{"formula": "α-cristobalite SiO2(101) with 4.9 Q³ silanols/nm²", "case": "Mo atom (in Cl3HMo; bonded to H and 3 Cl, and to O of the surface) of the adsorbed product of the step O-MoCl4* + AlHMe2 → O-MoHCl3* + AlMe2Cl (earlier: MoCl5 binds at O-H and loses Cl as HCl), coverage 0.61 per nm²", "xc": "HSE06 ΔSCF on r²SCAN+rVV10 geometries", "remark": "not checked against measurements; the product may have lower forms; less sure, as electrons probably drifted into a level that the hole pulls down; about the mean of a spin-split line; functionals disagree widely; less sure for a transition metal in a compound", "core-level Mo 3d5/2 binding-energy shift (relative to Mo bonded to 6 C in gaseous hexacarbonylmolybdenum) [eV]": 3.77}